Computed values

Q: What does DFT-PBEsol give for orthorhombic CaCl2 in Pnnm?
A: The directional harmonic mean hole mass ⟨1/m<sub>h</sub>*⟩⁻¹ is 3.198 mₑ.

Q: What does DFT-PBEsol give for CoNiO<sub>2</sub> in R-3m?
A: The lattice constant a is 2.846 Å, the lattice parameter c is 15.05 Å, the density is 7.063 g cm⁻³, the ⟨d<sub>NN</sub>⟩ is 2.059 Å, the minimum first-shell distance around Ni is 2.051 Å and the distance from Ni to its farthest first-shell neighbor is 2.051 Å.

Task: estimate the PET-OMat-S (machine-learned potential) result for TiNbCN in R3m.
Answer: formation enthalpy -1.07 eV atom⁻¹

Q: What does DFT-PBE give for Co9Pt2Pd in P4/mmm?
A: The atomic volume is 12.2 A^3/atom.

Task: estimate the DFT-PBE result for alpha-NiS in P6<sub>3</sub>/mmc (remark: doubtful).
Answer: average electron speed at the Fermi level 3.506 10⁵ m/s

Task: estimate the PET-OMat-S (machine-learned potential) result for Sr<sub>2</sub>TiSnO<sub>6</sub> in Fm-3m (+2% uniaxial strain along [110]).
Answer: total energy per atom referenced to zero strain 3.585 meV atom⁻¹ and uniaxial stress (+ tensile, − compressive) 4.364 GPa

Task: estimate the DFT-PBE result for CaCN<sub>2</sub> in R-3m (+2.4% uniaxial strain along [11-20], other dimensions held).
Answer: ⟨d<sub>NN</sub>⟩ 1.551 Å, minimum first-shell distance around C 1.238 Å and distance from C to its farthest first-shell neighbor 1.238 Å

Q: What does Stillinger-Weber (force field) give for a nanosheet of MoSeTe?
A: The average in-plane Young's modulus Y<sub>2D</sub> is 89.48 N/m.

Task: estimate the DFT-PBEsol result for CaTi<sub>2</sub>Pb<sub>2</sub> in P4/nmm (at 8 GPa).
Answer: atomic volume 22.6 A^3/atom

Q: What does DFT-PBE give for ordered Ga<sub>0.2</sub>Al<sub>0.8</sub>P<sub>0.2</sub>As<sub>0.8</sub> in R3m?
A: The v<sub>t</sub> (polycrystal) is 3.362 km s⁻¹ and the Θ<sub>D</sub> (elastic) is 390.8 K.

Q: What does PBE+D3(BJ) give for VPtSe4 in C2/m (-2.4% biaxial strain in the (100) plane, other dimensions held)?
A: The DOS within ~0.2 eV of E<sub>F</sub> is 0.398 states/eV per atom, the spin polarization near E<sub>F</sub> is 56.44 %, the maximum atom-resolved spin moment is 1.215 Bohr magnetons, the total energy per atom referenced to zero strain is 13.13 meV atom⁻¹ and the average in-plane normal stress (+ tensile, − compressive) is -4.360 GPa.

Q: What does WC give for CdHgZn3S5 in R3m (-1.6% biaxial strain in the (0001) plane)?
A: The directional harmonic mean hole mass ⟨1/m<sub>h</sub>*⟩⁻¹ is 0.357 mₑ, the total energy per atom referenced to zero strain is 3.954 meV atom⁻¹ and the average in-plane normal stress (+ tensile, − compressive) is -1.797 GPa.

Q: What does PET-OMat-S (machine-learned potential) give for a nanosheet of PtZrTiS<sub>6</sub> (+0.75% biaxial strain in its plane)?
A: The total energy per atom referenced to zero strain is 0.903 meV atom⁻¹ and the mean in-plane stress (σ<sub>xx</sub> + σ<sub>yy</sub>)/2 (negative in compression) is 0.531 N/m.

Task: estimate the DFT-PBE result for Sr<sub>2</sub>NbTiO<sub>6</sub> in P4/mmm (+1% uniaxial strain along [001]).
Answer: lattice constant a 3.995 Å, lattice parameter c 8.091 Å, density 5.298 g cm⁻³, ⟨d<sub>NN</sub>⟩ 2.151 Å, minimum first-shell distance around Ti 1.997 Å and distance from Ti to its farthest first-shell neighbor 2.014 Å

Q: What does DFT-PBEsol give for a nanosheet of VSe<sub>2</sub> (on the lattice of NbSe2)?
A: The maximum atom-resolved spin moment is 0.960 Bohr magnetons.

Task: estimate the DFT-PBEsol result for a nanosheet of SnO (+2% uniaxial strain in its plane, at right angles to a shortest lattice vector).
Answer: CBM effective mass 0.42 mₑ